An In_Pb center in O6Pb2ScTa in Amm2 (substitution level 1/8) was studied in MACE-MPA-0 (machine-learned potential), where its substitution energy equals 0.96 eV.

Within PW91, the (1 1 0) face of niobium carbide in F-43m (film thickness 5.1 Å) is found to have a work function of 3.96 eV. As measured, NbC (Fm-3m) has a work function of 4.02 eV (298 K).

Within HSE06@PBE, the (11-20) face of C2HfSi in R3m (film thickness 8.3 Å) is found to have an electron affinity of 2.74 eV.

The (1 0 0) face of Al4GaSb5 in Imm2 (film thickness 8.7 Å) was studied in HSE06+D3(BJ), where its electron affinity equals 3.95 eV.